{"compound": "TMSDMA on the clean Al(111) surface", "system": "not dissociated, surface concentration 0.91E14 cm-2", "method": "rev-vdW-DF2", "remark": "the same calculation in r2SCAN+rVV10 missed its lab check", "adsorption energy (negative if bound) [eV]": -0.70}
{"compound": "interstitial H in amorphous In-Ga-Zn oxide (In:Ga:Zn = 2:1:3)", "system": "charge +1, as a hydroxyl whose O is bonded to Zn at 2.02 Å, Zn at 2.07 Å, Zn at 2.22 Å, with the next O 2.06 Å from H", "method": "DFT-r2SCAN", "remark": "a learned potential made the glass; this method's wavenumbers just missed their lab check", "harmonic O-H stretch wavenumber [cm-1]": 3624, "O-H bond length [Å]": 0.972, "Bader charge of H [e]": 0.58}
{"compound": "metal-insulator-metal stack of monoclinic (010) ZrO2 with (001) TiN electrodes and an additional oxygen dose of 5.5 × 10¹⁴ atoms/cm²", "system": "added O atom (bonded to 5 Ti at 2.05 to 2.24 Å; 2.4 Å into the electrode from the electrode's outer plane) at interstitial O (2.4 Å into the electrode from the electrode's outer plane) in a stack", "method": "PBEsol ΔSCF on r²SCAN geometries", "remark": "atoms' shifts narrowly missed their lab check; one small model of the interface; includes a wider rearrangement of the stack; atoms move off their sites", "core-level O 1s binding energy (from the Fermi level, calibrated to one measured line) [eV]": 530.80}
{"compound": "low-density non-crystalline InGaZnO4 (mass density 4.75 g/cm³)", "system": "Ga atom (bonded to 4 O; 3.65 Å from the defect) at an O vacancy (charge 0; the missing O was bonded to 2 In, 1 Ga and 1 Zn; nearest metals Ga at 2.0 Å, Zn at 2.5 Å, In at 2.6 Å, In at 2.9 Å and Zn at 3.3 Å)", "method": "DFT-r2SCAN", "remark": "such values missed their lab check; a learned potential made the glass; the sign means little, as η is near 1", "quadrupole coupling C_Q of ⁷¹Ga [MHz]": 20.0, "field-gradient asymmetry η": 0.97}
{"compound": "surface reaction BH2F_ads → BH2_ads + F_ads on single-crystal Mo(321)", "method": "RPBE//rev-vdW-DF2", "remark": "not checked against measurements", "reaction energy (each species adsorbed separately) [eV]": -1.28}
{"compound": "Si(110) covered with hydrogen except at the reacting site", "system": "band of the bend of SiH bonded to three Si (4 modes per cell) at the reacting site before the step GeH3* → GeH* + H2(g) (at two bonded surface atoms (Si-GeH3 and Si-H)), A_cell = 1.3 nm²", "method": "DFT-PBEsol", "remark": "not checked against measurements", "infrared intensity (per cell, field normal to the surface) [km/mol]": 0.9}
{"compound": "non-crystalline In-Ga oxide of metal composition In:Ga = 1:2", "system": "O atom (neighbours Ga at 1.96 Å (which has 5 O), In at 2.11 Å (6 O), In at 2.11 Å (6 O); 3.52 Å from the defect) at an O vacancy holding one H (charge -1; as H on metal; the missing O was bonded to 2 In and 1 Ga; nearest metals Ga at 1.5 Å, In at 2.0 Å, In at 2.4 Å, Ga at 3.0 Å and Ga at 3.4 Å)", "method": "HSE06 on r²SCAN geometries", "remark": "such values missed their lab check; a learned potential made the glass; metals trap two of the electrons, and in HSE06 such forms are almost never as stable as charge +1", "quadrupole coupling C_Q of ¹⁷O [MHz]": 4.94, "field-gradient asymmetry η": 0.38}
{"compound": "amorphous SiO2 with a methylated surface, used as a model of SiOCH, having 2.8 Si-CH3 and 1.4 OH per square nanometer", "system": "tetrakis(dimethylamido)hafnium adsorbed on a full inhibitor layer of bis(dimethylamino)dimethylsilane (bound by SiMe2(NMe2)2 + H* → SiC4H12N* + C2H7N; 0.7 per nm²), slab cell with a surface area of 1.45 nm²", "method": "transition-state theory on optB88-vdW//r²SCAN+rVV10", "remark": "not checked against measurements; one patch of a glass that a learned potential made; the slab may have a lower form; with estimated vibrations", "Arrhenius activation energy of molecular desorption (250 °C) [eV]": 1.02, "log10 of the rate constant of molecular desorption in s⁻¹ (150 °C)": 6.9, "log10 of the rate constant of molecular desorption in s⁻¹ (250 °C)": 9.3, "log10 of the rate constant of molecular desorption in s⁻¹ (350 °C)": 10.8}